Simulation summary

monoclinic Co3NiCu2 (C2/m, monoclinic), (100)-oriented surface, d_slab = 6.2 Å / DFT-LDA / net magnetization 0.90 μB/atom